Calculated properties

crystal; symmetry; functional; mean Sc 2p3/2 core-level binding energy from core-hole calculations [eV]; range of Sc 2p3/2 core-level binding energies across sites [eV]
ZnSc4N3; P6_3/mmc; r2SCAN, with a core hole; 398.65; 0.20